Simulation summary

crystal, symmetry, functional, bulk modulus [GPa]
trigonal HfW₂SiC₄, P3m1, GGA-PBEsol, 215
Sc4Ir2Au, R-3m, MACE-MPA-0 (machine-learned potential), 110
LiInS2, P3m1, AM05, 46
hexagonal AgNi₂In, P6₃/mmc, GGA-PBEsol, 139
orthorhombic Ag₂CdGeSe₂Te₂, Fmm2, MACE-MPA-0 (machine-learned potential), 37
tetragonal Ba₄CaO₅, I4/m, HSE, 77
rhombohedral Zr₂GeC, R3m, GGA-PBEsol, 152
rhombohedral SrCaBiSbO₆, R3, GGA-PBEsol, 124
Hg3Zn2S5, R3m, Stillinger-Weber (force field), 83
rhombohedral In₆AlP₅As₂, R3m, PET-OMat-S (machine-learned potential), 58
Ti4RuAlC2, P-6m2, GGA-PBEsol, 177
tetragonal Li₂TlAlSe₄, I4̄, vdW-DF-C09, 34